otherwise hydrogen-saturated 2×1 silicon (001) surface, band of the symmetric Si-H stretch of SiH3 bonded to Si (2 modes per cell) at the reacting site after the step Si2H6(g) → SiH3* + SiH3* (at the two atoms of one dimer (bare Si and bare Si)), supercell cross-section 2.4 nm² / r2SCAN+rVV10 (remark: the product may have lower forms) / intensity-weighted mean harmonic frequency: 2197 cm-1 / Morse-estimated fundamental ν_01: 2119 cm-1 / harmonic band position after H → D exchange: 1563 cm-1
gas-phase reaction WF5(SH) → WF5 + SH / a collision-limit estimate on ωB97M(2)//PBE0-D3(BJ) (remark: not checked against measurements) / log10 of the upper limit to the high-pressure-limit rate constant (s⁻¹) at 200 °C: -7.6 / log10 of the upper limit to the high-pressure-limit rate constant (s⁻¹) at 300 °C: -3.1 / log10 of the upper limit to the high-pressure-limit rate constant (s⁻¹) at 400 °C: 0.0